Computed values

DFT (r2SCAN) gives Hf5TaC6 (space group C2/m) an electrical resistivity at 300 K of 14.1 μΩ-cm.
DFT-LDA predicts that MnP-type CrP (space group Pnma) has a crystal density of 5.99 g/cm³, a formation energy with respect to competing phases of -67 meV per atom and a Fermi-level density of states of 0.70 per eV per atom. In experiments on it, the density is 5.49 g/cm³ (theoretical density).
HSE06, of the electrons alone, at long wavelengths predicts that Ba3Mo2O9 (space group R-3c) has a n_max − n_min of 0.033 and a refractive index (RI) of 1.968.
DFT (r2SCAN) gives Ti4Al2ON (space group P-3m1) a cell volume per atom of 12.9 Å3/atom.